DFT results

At the DFT-HSE06 level, the AsIn$_{2}$N(110) surface (space group Pmc2$_{1}$) (t$_{film}$ = 16.9 Å) shows an IP of 5.26 eV.